First-principles data

HSE gives orthorhombic Mg2InAsN4 in No. 31 a lattice contribution to the thermal conductivity at 300 K, maximum over all directions (Boltzmann transport, HSE06) of 43.20 W/mK.